DFT results

Calculations on Te substituting for I in KI [Pm-3m] (1 in 16) with PBEsol yield a lattice parameter along the a axis of 4.223 Å, an average distance from the dopant site to its 8 nearest neighbors of 3.647 Å and a per-atom volume change ΔV/V_0 of -0.236 %.
With PBEsol, we obtain for a Ge atom occupying a Ga lattice site in a sheet of GaS (substituted fraction x = 1/18) a lattice parameter along the a axis of 3.581 Å, a height difference Δz between the highest and lowest atoms of 4.657 Å, an average distance from the dopant site to its 4 nearest neighbors of 2.436 Å and a relative change in area per atom of 0.752 %.
Calculations on a neutral Mo vacancy (next to 4 S and 2 Se) in a sheet of WMo2S2Se4 (27-atom cell, from the pure elements) with PBE yield a formation energy E_f of 6.3 eV.
With PBE, we obtain for SnGeSb2Te5 [Cm] (remark: without LO-TO splitting) a highest optical phonon frequency at Γ of 139 1/cm.
With PBE, we obtain for a Si atom occupying an As lattice site (site 2 of 5) in Ga4Al2As5Sb [P3m1, no. 156] (substituted fraction x = 1/15) a lattice parameter along the a axis of 4.093 Å, a c of 20.44 Å, an average distance from the dopant site to its 4 nearest neighbors of 2.432 Å and a per-atom volume change ΔV/V_0 of -0.431 %.
Calculations on LiCuHgI4 [P222] with PBE (remark: doubtful) yield a direction-averaged hole mass m_h (harmonic mean) of 0.740 m₀.
Calculations on the (010) face of thenardite (Na2SO4) [Fddd, no. 70] (11.9 Å thick film) with HSE06@PBE yield an ionization potential (IP) of 7.9 eV.
With LDA, we obtain for SnSiO4 [Pmn2_1, no. 31] a mean atomic volume of 10 Å³/atom.